Computed values

According to r2SCAN+rVV10, Cs3KMo2S8 [P-3m1] has a ΔEf of -1.12 eV/atom. According to DFT-r2SCAN, Ag3Mn3VS8 [R-3m] has a ΔEf of -0.69 eV/atom. At the r2SCAN+rVV10 level, SrCaBr4 [P2/m] shows a ΔEf of -2.33 eV/atom. At the DFT-r2SCAN level, YRu3Si2 [P6/mmm] shows a ΔEf of -0.69 eV/atom. At the DFT-r2SCAN level, LiInSiO4 olivine shows a ΔEf of -2.50 eV/atom. At the DFT-r2SCAN level, Ba12Sr6Ca [R-3] shows a ΔEf of 0.03 eV/atom. At the DFT-r2SCAN level, BaMg9Pt2 [I41/amd] shows a ΔEf of -0.42 eV/atom. According to DFT-r2SCAN, Y4AgAl3 [P4/mmm] has a ΔEf of -0.41 eV/atom.